Calculated properties

| Compound | Space group | Method | ρλ figure of merit along the worst transport axis [×10⁻¹⁶ Ω m²] |
|---|---|---|---|
| TaNbRh2 | P4/mmm | r²SCAN | 6.37 |